Task: estimate the r2SCAN result for an O atom (bonded to 1 In and 3 Ga at 1.86 to 2.45 Å) in amorphous In-Ga oxide (In:Ga = 1:2) (defect-free, quenched sample 5) (remark: such values missed their lab check; a learned potential made the glass; the sign means little, as η is near 1).
Answer: ¹⁷O quadrupolar coupling constant C_Q -2.58 MHz and ηQ 0.90

Q: What does rev-vdW-DF2 give for the formation of adsorbed 1,5-cyclooctadiene and O* from cyclo[CH(O)CH2CH2CHCHCH2CH2CH]* on Pt(111) (cod: 1,5-cyclooctadiene) (remark: this method missed its lab check)?
A: The ETS − EIS, with the adsorbed reactant as initial state is 0.99 eV.